| formula | theory | Hirshfeld charge on the Ru in the product [e] |
|---|---|---|
| gas-phase reaction of Ru(CH$_2$CHCHCH$_2$)(CO)$_2$ with SiH$_2$Cl$_2$ giving the oxidative-addition product Ru(CH$_2$CHCHCH$_2$)(SiH$_2$Cl)Cl(CO)$_2$ | ωB97X-D3(BJ) | 0.26 |